Computed values

[r2SCAN meta-GGA] orthorhombic LiO2Ti (space group Pmc2_1): transmittance of daylight through a film 10 nm thick = 83 %, plasmonic quality −ε1/ε2 at 633 nm = 0.35, reflectance at 633 nm = 37 %, contrast of the reflectance between polarisations at 633 nm = 28 points, mean ε2 of the transitions between bands from 800 to 2500 nm = 12.3, mean absorption of a small sphere in water from 700 to 1350 nm = 12.1 μm² per μm³